## Ba3MoO6 in P21/c, (010) surface
r2SCAN results
surface energy: 0.7 J/m²